gaseous Co(CO)3⁻, singlet, anion of: tricarbonylcobalt by r2SCAN-D4//ωB97X-D3(BJ) => electronic energy of the triplet relative to the singlet 0.54 eV
wurtzite GaN doped with 8.33% Sc on the cation sites, zero stress, single Ga$_{44}$Sc$_4$N$_{48}$ SQS, monodomain state by r2SCAN+rVV10 (remark: this method missed its lab check) => piezoelectric constant d33 4.0 pm/V, piezoelectric constant d31 -1.9 pm/V, piezoelectric constant d15 -3.3 pm/V, piezoelectric constant d33,f of a clamped film (along c) 2.80 pm/V